Task: estimate the r2SCAN+rVV10 result for an Ag_Zn center (site 4 of 4) in MgZn2O3 (P3m1, no. 156) (1 in 16).
Answer: ΔE_sub 4.25 eV